DFT results

ZrTeS [#164]; r2SCAN+rVV10; density 5.22 g/cm³; energy above competing phases 35 meV/atom; cohesive energy 5.25 eV/atom; states at Fermi level 0.26 per eV per atom
Hf4CdIn10Al [P4mm]; r2SCAN+rVV10; bulk modulus 92 GPa
MgZn15Be16Te32 [I-4m2]; HSEsol; calculated band gap 2.46 eV
FeCo₈(211) surface [#139]; r2SCAN; surface energy 2.70 J/m²